Simulation summary

perovskite BiRhO₃, (001) face, slab thickness = 5.3 Å by PBEsol -> IP 4.21 eV
Cd₅S₂Se₃ (R3m), (112̄0) face, slab thickness = 8.5 Å by BLYP -> IP 5.55 eV
BaAs3 (P21/c), (001) surface, 8.5 Å film by r2SCAN+D3(BJ)-ATM -> IP 3.72 eV
BaZrO₃ (barium zirconate) (R3̄c), (101̄0) face, slab thickness = 3.4 Å by HSE06 -> IP 6.45 eV
Gd₂Si₂O₇ (gadolinium pyrosilicate) (P2₁/c), (010) face, slab thickness = 11.0 Å by HISS -> IP 7.81 eV
cotunnite-type MnF2 (Pnma), (001) surface, 10.3 Å film by LDA (remark: not the ground state; doubtful: the cells may differ in a second way, such as a distortion that only some of them made, so their differences needn't come from the stated change) -> IP 5.64 eV
UCdO₄ (Cmmm), (010) face, slab thickness = 14.1 Å by PBEsol -> IP 6.81 eV
Pb4Cd2Se5Te (P-3m1), (10-10) surface, 3.7 Å film by TASK -> IP 4.97 eV
HfAsP (P4/nmm), (100) face, slab thickness = 3.6 Å by r2SCAN+SOC -> IP 5.19 eV
Ba₂CoB₂O₆ (C2/m), (100) face, slab thickness = 12.5 Å by HSE06 (remark: not the ground state) -> IP 4.63 eV
Cd₃SSeTe (Cc), (010) face, slab thickness = 3.8 Å by LDA -> IP 5.83 eV
Cs₂MoOF₅, (100) thin film, thickness ≈ 10 Å, indexed as {110} in the underlying cubic cell, Cl substituted for the outermost F by HSE12 -> IP 7.03 eV
Ga₂AlAs₃ (C2), (100) face, slab thickness = 6.0 Å by HSE06 -> IP 5.52 eV
Cs₂ScAgF₆ (Fm3̄m), (110) face, slab thickness = 9.5 Å by r²SCAN -> IP 6.22 eV
Y₂HfO₅ (Cmcm), (001) face, slab thickness = 10.8 Å by PBEsol -> IP 4.46 eV
Ga₂AsBi (I4̄2d), (110) face, slab thickness = 14.9 Å by PBEsol -> IP 4.40 eV
BaAl₂S₄ (barium thioaluminate) (I422), (100) face, slab thickness = 11.5 Å by r²SCAN -> IP 6.37 eV
Mg₂Cd₃S₄Se (R3m), (112̄0) face, slab thickness = 8.2 Å by rev-vdW-DF2 -> IP 6.16 eV
Na₂CrO₄ (sodium chromate) (I4̄2m), (100) face, slab thickness = 11.0 Å by r2SCAN+rVV10 -> IP 6.77 eV
MgZnSe2 (Pna21), (010) surface, 8.2 Å film by HSE06 -> IP 6.71 eV
RbMgMnCl₆ (C2), (100) face, slab thickness = 6.5 Å by PBEsol -> IP 6.95 eV
Mg₂Cd₃Se₂Te₃ (I4̄m2), (100) face, slab thickness = 8.9 Å by r²SCAN -> IP 5.87 eV
W₂SnS₄Se₂, neutral Va_W center (next to 3 S and 3 Se) in a sheet, periodic cell with 27 atoms by LAK (remark: doubtful) -> IP 5.59 eV
SrNiTeO6 (P312), (11-20) surface, 7.5 Å film by HSE06 (remark: doubtful: the cells may be in different spin or electronic states, so their differences needn't come from the stated change) -> IP 7.39 eV